DFT results

## AlGaMgO4 (No. 160), -1.2% biaxial strain in the (11-20) plane
PET-MAD-S 1.6 (machine-learned potential) results
energy relative to the unstrained cell: 2.322 meV/atom
mean in-plane stress, positive in tension: -2.977 GPa

## Cd3O4Zn (No. 215), +1% biaxial strain in the (001) plane
r2SCAN+rVV10 results
energy relative to the unstrained cell: 0.358 meV/atom
mean in-plane stress, positive in tension: 0.384 GPa

## W2AlN3 (C2/m), on the lattice of W2VN3
GGA-PBEsol results
mean distance to the nearest neighbour: 2.045 Å
mean distance from the Al site to its 6 nearest neighbours: 2.009 Å

## CuO2Sc (No. 194), on the lattice of CuGaO2
GGA-PBE results
mean distance to the nearest neighbour: 1.868 Å
mean distance from the Sc site to its 6 nearest neighbours: 2.048 Å

## Al2CuRu (No. 65)
GGA-PBEsol results
density of states within about 0.4 eV of the Fermi level: 0.311 states/eV per atom

## LaO6RuSr2 (No. 148), +3% biaxial strain in the (11-20) plane
GGA-PBE results
volume: 15.6 Å³/atom

## O4PbTi (No. 65), -1.2% biaxial strain in the (001) plane
DFT-LDA results
lattice constant a: 6.658 Å
lattice constant b: 6.681 Å
lattice constant c: 3.160 Å
density: 7.539 g/cm³
mean distance to the nearest neighbour: 1.970 Å
shortest distance from Ti to its first shell of neighbours: 1.913 Å

## Ba4Bi3 (No. 220), +1.5% biaxial strain in the (111) plane, other dimensions held
r²SCAN results
energy relative to the unstrained cell: 2.953 meV/atom
mean in-plane stress, positive in tension: 0.825 GPa